Formula; Functional; Remark; Minimum adatom–Ti distance at the TS of the lowest-barrier hop [Å]; Adatom height at the transition state of the easiest hop, relative to the clean surface's outermost atom [Å]; QTAIM (Bader) charge at the saddle point of the lowest-barrier hop [e]; Hirshfeld spin moment (absolute value) of the diffusing adatom at the top of the lowest hopping barrier [μ_B]
a single In adatom on bare TiN(111), ending in Ti; rev-vdW-DF2; the program warned about an electronic state; 2.82; 2.35; -0.29; 0.05